Calculated properties

amorphous SiO2, one CH4 molecule by transition-state theory on r2SCAN on r2SCAN+rVV10 geometries (remark: not checked against measurements; a learned potential made the glass; uncertain by an order of magnitude or more; a real film may be far more permeable) -> 5-cell median of log₁₀ permeability at 25 °C in the dilute limit, with permeability in mol·m/(m²·s·Pa) -46.8, 5-cell median of log₁₀ permeability at 200 °C in the dilute limit, with permeability in mol·m/(m²·s·Pa) -35.1, 5-cell median of log₁₀ permeability at 400 °C in the dilute limit, with permeability in mol·m/(m²·s·Pa) -29.2, 5-cell median of log₁₀ permeability at 900 °C in the dilute limit, with permeability in mol·m/(m²·s·Pa) -23.0
Ge–O bond cleavage in Ge(OH)₃-OSiH₃ (a cluster model of SiGe oxide) by NH₃ in aqueous solution, with 3 extra explicit water molecules and 1 M etchant, via an associative route by LC-ωPBE-D3(BJ)/SMD//B3LYP-D4 (remark: this method missed its lab check) -> Gibbs free energy of association of the separated reactants into the reactant complex at 25 °C 30.3 kJ mol⁻¹, Gibbs free energy of the first transition state (Ge-N bond formation) relative to the separated reactants at 25 °C 44.4 kJ mol⁻¹, ΔG(INT1, adduct) at 25 °C relative to separated reactants 14.6 kJ mol⁻¹, Gibbs free energy of TS2 (Ge–O bond formation) relative to the separated reactants at 25 °C 37.9 kJ mol⁻¹, ΔG(separated reactants → adduct Int2) at 25 °C 36.7 kJ mol⁻¹, relative free energy of TS3 (2 H transfers, 25 °C, isolated reactants = 0) 69.8 kJ mol⁻¹
aqueous [RuO(NH3)(H2O)4]²⁺, octahedral, triplet by B3LYP-D4/C-PCM with no outer waters -> d(Ru–NH3) 2.075 Å, Ru–O(oxo) bond distance 1.742 Å, d_min(Ru–OH2) 2.086 Å, greatest ruthenium–oxygen bond length to an aqua ligand 2.202 Å
Ni_6 cluster on the clean NiAl(110) surface, most stable configuration found, no reaction with the surface by r2SCAN+rVV10 (remark: this method missed its lab check) -> energy released per atom when isolated adatoms aggregate into the cluster (positive if exothermic) 0.43 eV, energy per metal atom referenced to the bulk phase of the metal 0.77 eV, binding energy per atom relative to free atoms (positive = bound) 4.08 eV, fragmentation energy into adsorbed clusters of 3 and 3 atoms 1.08 eV
amorphous In-Ga-Zn-O (In:Ga:Zn = 10:1:1), In atom (bonded to 5 O at 2.03 to 2.19 Å), non-defective cell, melt-quench realization 3 by r2SCAN (remark: such values missed their lab check, which had only other elements; a learned potential made the glass) -> ¹¹⁵In nuclear quadrupole coupling constant (C_Q) 269 MHz, EFG asymmetry parameter η 0.49
clean CoSi₂(111) surface with Si–Co–Si trilayer termination, surface Si atom (bonded to 3 Co and 3 Si, and to C of the adsorbate; 0.1 Å below the adsorbate-free surface's top heavy atom) beside intact adsorbed pyrrole, at a coverage of 0.91/nm² by r2SCAN on r2SCAN+rVV10 geometries -> atoms-in-molecules (AIM) charge on Si in the ground state 0.75 e, atoms-in-molecules (AIM) charge on Si with the core vacancy present and its charge counted -0.19 e
gas-phase dissociative electron attachment e⁻ + BCl3(NHMe2) → BCl3⁻ + HNMe2 by CCSD(T)//ωB97X-D3(BJ) (remark: not checked against measurements) -> minimum energy thermochemically required for the reaction at 0 K 0.93 eV
As_Si defect 2.6 Å beneath the Si-terminated MnP-type RhSi(011) surface, lattice constants ordered b < a < c by rev-vdW-DF2 (remark: this method missed its lab check on pure metals) -> substitutional incorporation energy (As source: gaseous AsH₃ minus 3/2 H₂, Si sink: crystalline Si) 0.07 eV, ΔE_seg (this site minus the equivalent site at 4.2 Å depth) 0.17 eV
adsorbate layer of SiF on Mo₃Si(110) with Si termination, periodic surface cell of 1.35 square nanometres by rev-vdW-DF2 (remark: not checked against measurements; at best metastable in rev-vdW-DF2) -> E_f/adsorbate (mean) at 12.6 per nm², gas references HF, SiH₄ and H₂ -1.29 eV, E_f/adsorbate (mean) at 13.3 per nm², gas references HF, SiH₄ and H₂ -1.22 eV
scission of surface-bound CHC into surface-bound CH and a carbon adatom on Cu(111) by r2SCAN+rVV10//rev-vdW-DF2 (remark: the same calculation in rev-vdW-DF2 missed its lab check; the saddle has no imaginary mode on a rigid slab) -> energy barrier for the surface reaction from the adsorbed initial state 2.86 eV
reaction AlH2(iPr-amd)* → AlH2* + iPr-amd* on Al/Co-terminated CoAl(110), iPr-amd: N,N'-diisopropylacetamidinate by RPBE//rev-vdW-DF2 (remark: only an estimate, as no saddle converged; further bonds break past the saddle) -> energy barrier for the surface reaction from the adsorbed initial state 3.69 eV, TS energy vs. gas-phase reactant 1.15 eV
cubic Sc₂O₃, Pᵢ by r2SCAN with HSE06 band edges (remark: a lower state may be missing; an unsure finite-size correction; the host's gap may be too narrow) -> charge-state transition level (3+/5+) referenced to the VBM 2.23 eV, charge-state transition level (3+/5+) under the CBM 3.46 eV, charge-state transition level (1+/3+) referenced to the VBM 3.41 eV, charge-state transition level (1+/3+) under the CBM 2.28 eV